Simulation summary

At the ωB97M-V//ωB97X-D3(BJ) level, gaseous NbCl5(NCMe) (name: (acetonitrile)pentachloroniobium) shows a Nb 4d share of the extra electron's orbital in the fragmented anion of 67 %, a Cl 3p share of the extra electron's orbital in the fragmented anion of 27 %, a share of the extra electron's orbital in the fragmented anion that lies outside the free atoms' occupied shells of 6 % and a root-mean-square radius of the extra electron's orbital in the fragmented anion of 1.6 Å.